DFT results

Calculations on the reaction MoOCl4 → MoOCl4* (with its Mo=O added across a bond of the surface's Si, which opens) on amorphous SiO2 with 4.1 F per nm² (1.45 nm² cell) with rev-vdW-DF2//r2SCAN+rVV10 (remark: not checked against measurements; one patch of a glass that a learned potential made; the slab has a lower form) yield an energy of the adsorbed products relative to the separated reactants of 0.03 eV.